Computed values

Calculations on Bi2MoO5 in P21/c with r2SCAN+rVV10 yield a cell volume per atom of 14.7 Å^3/atom.
With r²SCAN, we obtain for BBe₄C₂ in R-3m a cell volume per atom of 6.6 Å^3/atom.
With PBEsol, we obtain for Co₄GeSi in Pna2₁ a cell volume per atom of 10.8 Å^3/atom.
Calculations on HgNb₂O₇Sr in Imma with HSE06 yield a cell volume per atom of 13.3 Å^3/atom.
Calculations on Cu₃O₄Ti in C2/m with r2SCAN+U yield a cell volume per atom of 11.9 Å^3/atom.
Calculations on AlAu₆Si in Pmc2₁ with r²SCAN yield a cell volume per atom of 18.0 Å^3/atom.
Calculations on SrSc2IrO6 in P21/c (no spin) with r²SCAN yield a cell volume per atom of 12.3 Å^3/atom.
With r2SCAN+rVV10, we obtain for Cu₃Sb₄Ti₃ in P-3m1 a cell volume per atom of 19.5 Å^3/atom.
With r2SCAN+rVV10, we obtain for LaNbS₆Sc₂ in P2₁/c a cell volume per atom of 21.3 Å^3/atom.
With r²SCAN, we obtain for Sb₄Sc₃Sr₃ in Cm a cell volume per atom of 31.8 Å^3/atom.
With r²SCAN, we obtain for Gd₂O₅Sr₂ in P4/mmm a cell volume per atom of 17.5 Å^3/atom.
Calculations on PbSi6 in Cmmm with r²SCAN yield a cell volume per atom of 21.9 Å^3/atom.
With r²SCAN, we obtain for Ge₃La₂N₄ in P-42₁m a cell volume per atom of 16.6 Å^3/atom.
Calculations on Al₄B₁₄Cr₁₄Ni₃ in Cmmm with r²SCAN yield a cell volume per atom of 9.0 Å^3/atom.
With r²SCAN, we obtain for AuCuS₂Zn in R3m a cell volume per atom of 19.9 Å^3/atom.
Calculations on CoLa₂O₆Sr in Cmmm with r2SCAN+U yield a cell volume per atom of 15.7 Å^3/atom.
Calculations on CsBiMn4Te3 in Amm2 with r2SCAN+rVV10 yield a cell volume per atom of 34.6 Å^3/atom.
With r²SCAN, we obtain for Li2MnGe in I4/mmm a cell volume per atom of 14.9 Å^3/atom.
Calculations on RhSbSe3 in Pnma with vdW-DF3-opt2 yield a cell volume per atom of 22.5 Å^3/atom.
With r²SCAN, we obtain for Mn3Bi in P63/mmc a cell volume per atom of 18.4 Å^3/atom.
With r²SCAN, we obtain for CrLu₃Pr₃SbTe in P-62m a cell volume per atom of 29.1 Å^3/atom.
With r2SCAN+rVV10, we obtain for Al₃LaO₆ in Cmc2₁ a cell volume per atom of 11.8 Å^3/atom.
Calculations on S₆Sb₃Sc in C2/m with r2SCAN+rVV10 yield a cell volume per atom of 23.9 Å^3/atom.
With r²SCAN, we obtain for Cr7N in P-1 a cell volume per atom of 12.4 Å^3/atom.
With r²SCAN, we obtain for AuO₂Ru in Imm2 a cell volume per atom of 13.3 Å^3/atom.
Calculations on Hf₂N₄V in Pnma with r²SCAN yield a cell volume per atom of 10.9 Å^3/atom.
Calculations on SrCrSnAs2 in R3m with r²SCAN yield a cell volume per atom of 25.6 Å^3/atom.
With r2SCAN+rVV10, we obtain for Co₅P₂Si in Pbam a cell volume per atom of 10.8 Å^3/atom.
With r2SCAN+rVV10, we obtain for ZnZrTe3 in P21/m a cell volume per atom of 29.7 Å^3/atom.
Calculations on SrCu2O2 in I41/amd (no spin) with r²SCAN yield a cell volume per atom of 14.6 Å^3/atom.
With r²SCAN, we obtain for Ga₆Mn₂P in P3m1 a cell volume per atom of 18.4 Å^3/atom.
Calculations on AsFe₄GeLa₈N₁₂P₂Ti₄ in Pmm2 with r²SCAN yield a cell volume per atom of 15.8 Å^3/atom.